First-principles data

[Zr(C2H3O2)(OH)(H2O)5]2+ in water, dodecahedral, singlet, ligand bound by 2 carboxyl O; ligand, in any protonation state: acetate by B3LYP-D4/C-PCM with no outer waters => bond length r(O-H) at the H bearing the most positive charge 0.972 angstrom, zero-point energy 491.0 kJ mol⁻¹, coordination number of zirconium 8